When the (11-20) face of rhombohedral TiTaN<sub>3</sub> (No. 161) is calculated with r²SCAN, the surface formation energy is 1.69 J/m^2.

When tetragonal VCu<sub>2</sub>Zn (No. 139) is calculated with r²SCAN, the density is 8.01 g/cm^3, the energy relative to competing phases is 12 meV atom⁻¹ and the electronic density of states at the Fermi level N(E<sub>F</sub>) is 0.46 per eV per atom.

When tetragonal Zr<sub>2</sub>CuSi (No. 109) is calculated with r²SCAN, the net spin moment is 0.00 Bohr magnetons per atom.

We ran r²SCAN+rVV10 on monoclinic CuMgCrTe<sub>3</sub> (No. 12) and found that its atomic volume is 24.3 Å3/atom.

When orthorhombic LaInGa<sub>2</sub>O<sub>6</sub> (No. 19) is calculated with r²SCAN, the net spin moment is 0.00 Bohr magnetons per atom.

When monoclinic Ba<sub>3</sub>Mo<sub>2</sub>O<sub>8</sub> (No. 5) is calculated with r²SCAN+U, the atomic volume is 16.9 Å3/atom.

We ran r²SCAN+U on monoclinic Ni<sub>2</sub>Si<sub>3</sub>O<sub>6</sub>(CO<sub>3</sub>)<sub>2</sub> (No. 12) and found that its net spin moment is 0.00 Bohr magnetons per atom.

When orthorhombic AlZr<sub>3</sub>N<sub>5</sub> (No. 62) is calculated with r²SCAN, the net spin moment is 0.00 Bohr magnetons per atom.

When Ba3ScRhBi4 (Cm) is calculated with r²SCAN (remark: the magnetic order is undecided), the highest magnetic moment on any atom is 0.19 Bohr magnetons, the magnetisation μ<sub>0M</sub> is 0.01 T, the magnitude of the spin polarization at the Fermi level is 3 % and the energetic preference for ferromagnetism over the lowest-lying alternative ordering is 0.0 meV per magnetic atom.

We ran r²SCAN+rVV10 on BiVSiO6 (P-6c2) and found that its density is 5.40 g/cm^3, its energy relative to competing phases is 346 meV atom⁻¹ and its cohesive energy is 5.39 eV atom⁻¹.

We ran r²SCAN+rVV10 on Cu3PdSbSe5 (P1) and found that its ΔH<sub>f</sub> is -0.17 eV atom⁻¹.

We ran r²SCAN+U+rVV10 on Co3TeO5 (P3121) and found that its ΔH<sub>f</sub> is -1.19 eV atom⁻¹.